Computed values

[r2SCAN] Nb8GaCa7F48 (P-1): V/N = 19 Å^3/atom